{"formula": "Si2N• dangling-bond center near the nitrided SiO₂/Si(001) interface", "case": "1.9 Å into the amorphous SiO2 from interface 2, total charge -1, reaction: N-H → bare N + H in a nearby bond", "xc": "r2SCAN meta-GGA", "remark": "one path at one site in one model; not checked against measurements", "energy of the transition state relative to the neutral passivated site alone and an electron at the conduction edge of Si [eV]": 3.42}